crystal  case  method  remark  result
bare amorphous Al2O3  surface Al atom (bonded to 3 O, and to C and Zn of the adsorbate; level with the adsorbate-free surface's top heavy atom) beside intact adsorbed ZnEt2, coverage 0.90 per nm²  r2SCAN+rVV10  one small patch, and a learned potential made the glass; at best metastable, as a reacted form is lower; a bond of the surface opens  d_min(Al–O) 1.70 Å; longest Al–O bond length 1.84 Å; Al–C bond length to the adsorbate 2.09 Å; Al–Zn bond length to the adsorbate 2.74 Å
a shorted capacitor of polar (Pca21) Hf0.5Zr0.5O2 (001) between Ti-ended TiN(111) electrodes  8 cation planes thick, ordered alloy, rock-salt TiN strained to fit the film, abrupt single-domain model, polarization counted from cubic fluorite, with 1/6 O added for each outermost cation at its top interface, at the bottom electrode  spin-polarized r2SCAN+rVV10 on geometries relaxed without spin  the same calculation in r2SCAN+rVV10 missed its lab check; sensitive to spin; includes any change in the interface's bonding  n-type SBH difference between polarization states (away from minus toward the electrode) 0.51 eV
acid dissociation [Au(C₂O₄)(H₂O)₂]⁺ ⇌ [Au(C₂O₄)(OH)(H₂O)] + H⁺ in water  ligand, in any protonation state: oxalate  ωB97M-V/SMD//B3LYP-D4 with 12 explicit outer waters plus a DLPNO-CCSD(T) correction found without them  the same calculation in ωB97M-V/SMD missed its lab check; the method's mean absolute error on like measurements is 1.9 log units  ionisation constant pKa at 25 °C -1.1
surface reaction SiHCl₃_ad → SiCl₃_ad + H_ad on Si-terminated NbSi₂(10-12) in the presence of 6.5 coadsorbed Br per nm²  slab area 1.53 × 10⁻¹⁴ cm² per cell  rev-vdW-DF2  this method missed its lab check on clean surfaces' barriers; the surface itself rearranges; the barrier may be too high, as the path starts above the reactants' lowest state; the layer rearranges into a higher form than its reference, and a lower one may exist  activation barrier relative to the adsorbed reactant 1.31 eV
Al–Cl bond cleavage in surface-bound Al(CH₃CH(CH₂)CH₃)2Cl, giving adsorbed Al(CH₃CH(CH₂)CH₃)2 and adsorbed Cl, on Al/Cu-terminated η2-CuAl(001) (lattice axes b < c < a)  -  optB88-vdW//rev-vdW-DF2  this method puts whole depositions too far uphill  reaction energy with each species adsorbed separately 0.25 eV
amorphous indium gallium oxide with an atomic In:Ga ratio of 2:1  O atom (bonded to 1 In and 3 Ga; to 1 In and 2 Ga without the defect; 3.31 Å from the defect) at an O vacancy (charge +2; the missing O was bonded to 2 In and 1 Ga; nearest metals Ga at 2.6 Å, In at 2.6 Å, In at 2.8 Å, In at 3.2 Å and In at 3.4 Å)  r2SCAN  not checked against measurements; a learned potential made the glass; includes a lasting rearrangement of the glass; without the cell's charged background, about 0.2 eV higher per unit of positive charge; with the core hole its sign may differ  initial-state ΔBE(O 1s) vs. the O mean in the defect-free film 0.49 eV; O 1s binding energy shift in the initial-state approximation, relative to the same atom without the defect 0.22 eV
fluorite calcium difluoride  beryllium interstitial (Beᵢ), ground-state configuration along the migration path  HSE06  a rival form or path lies close; not checked against measurements  defect relaxation volume in charge state +2 at EF = E_VBM 23.6 Å³; defect relaxation volume in charge state +2 at EF = E_CBM 48.0 Å³
pristine Mo(110)  O atom (bonded to C, and to Mo of the surface) of intact adsorbed Cr(CO)6, 0.89 nm⁻² coverage  r2SCAN ΔSCF on r2SCAN+rVV10 geometries  its lab check passed, but had no case like this  O 1s BE (vs. EF, one-point calibration to experiment) 530.53 eV